Simulation summary

[DD-r2SCAN] α-quartz GeO2 [P3121, No. 152], Ge monovacancy (VGe), N↑ − N↓ equivalent to 0 μB at q = 0 and 1 μB at q = -1, higher-lying local minimum at q = 0 (remark: it has rearranged away from the named sites; one charge is never the lowest (negative U)): (0/-1) defect level above the top of the valence band = 4.29 eV, (0/-1) defect level below the bottom of the conduction band = 3.54 eV
[DD-r2SCAN] sinoite (N2OSi2), Co replacing Si (CoSi), total spin moment of 4 μB in the -1 charge state and 3 μB in the -2 charge state: (-1/-2) defect level above the top of the valence band = 4.24 eV, (-1/-2) defect level below the bottom of the conduction band = 3.81 eV
[HISS] antiferrodistortive O3SrTi, Cu replacing Ti (CuTi), total spin moment of 0 μB in the +1 charge state and 1 μB in the 0 charge state (remark: depends on the cell's size; the host itself traps this carrier about as well; may include a distortion of the host itself; this method missed its lab check): (+1/0) defect level above the top of the valence band = 0.80 eV, (+1/0) defect level below the bottom of the conduction band = 3.25 eV
[DD-r2SCAN] 4H-CSi, C monovacancy paired with Sc replacing Si (VC–ScSi), at the h site of C and the k site of Si, spin moment 1 μB in charge state 0 and 0 μB in charge state -1 (remark: the spin is unsure): (0/-1) defect level above the top of the valence band = 2.24 eV, (0/-1) defect level below the bottom of the conduction band = 1.26 eV
[DFT-HSE06] h-BN, Al replacing B (AlB), total spin moment of 1 μB in the -1 charge state and 0 μB in the -2 charge state (remark: one charge is never the lowest (negative U)): (-1/-2) defect level above the top of the valence band = 5.14 eV, (-1/-2) defect level below the bottom of the conduction band = 0.40 eV
[rev-vdW-DF2] pair of substitutional C atoms on adjacent top and bottom S sites in freestanding monolayer 2H-WS2 (remark: such values missed their lab check): (-1/-2) defect level above the top of the valence band = 1.97 eV, (-1/-2) defect level below the bottom of the conduction band = -0.11 eV, vacuum-aligned ε(-1/-2) = -3.96 eV
[G0W0 from r2SCAN + r2SCAN relaxation energies] cubic CaF2 [Fm-3m, No. 225], Au replacing Ca (AuCa) (remark: spin-orbit coupling matters here, and is left out; less sure for a partly filled d or f shell; an unsure finite-size correction; the host's gap may be too narrow; not converged with the cell's size; not checked against measurements): (-1/-3) defect level above the top of the valence band = 8.36 eV
[DFT-r2SCAN] HfO4Zr [Pc, No. 7], O monovacancy paired with La replacing Zr (VO–LaZr), O site, 1 Hf + 2 Zr neighbours at a mean 2.11 Å, net moment 1 μB at charge -2 and 0 μB at charge -3 (remark: one charge is never the lowest (negative U); this method missed its lab check): (-2/-3) defect level above the top of the valence band = 4.39 eV, (-2/-3) defect level below the bottom of the conduction band = 0.08 eV
[DFT-HSE06] tetragonal O4SnZn2 [P4122, No. 91], La replacing Sn (LaSn) (remark: less sure for a partly filled d or f shell; a charge may not be stable; the carriers may be the host's own; the host's gap may be too narrow; not checked against measurements): (+1/0) defect level above the top of the valence band = 0.74 eV, (+1/0) defect level below the bottom of the conduction band = 2.57 eV
[DD-PBE0 on r2SCAN geometries] isolated Ir atom dissolved in bond-switching-generated amorphous SiO2 of standard density, mean over the most stable site of each cell (remark: not checked against measurements; the glass is a bond-switching model): (+3/+2) defect level above the top of the valence band = 1.31 eV, (+2/+1) defect level above the top of the valence band = 4.27 eV, (+1/0) defect level above the top of the valence band = 5.23 eV, (0/-1) defect level above the top of the valence band = 7.42 eV
[DFT-HSE06] Si substitutional at the Sn site of freestanding single-layer SnO (remark: the same atoms are lower as another defect; such values missed their lab check): (+1/0) defect level above the top of the valence band = 1.98 eV, (+1/0) defect level below the bottom of the conduction band = 2.01 eV, vacuum-aligned ε(+1/0) = -4.12 eV, (0/-1) defect level above the top of the valence band = 3.28 eV, (0/-1) defect level below the bottom of the conduction band = 0.71 eV, vacuum-aligned ε(0/-1) = -2.82 eV
[DFT-HSE06] NO on P's site in free-standing monolayer phosphorene (remark: the carrier is lower when delocalised; such values missed their lab check): (0/-1) defect level above the top of the valence band = 2.01 eV, (0/-1) defect level below the bottom of the conduction band = -0.41 eV, vacuum-aligned ε(0/-1) = -3.45 eV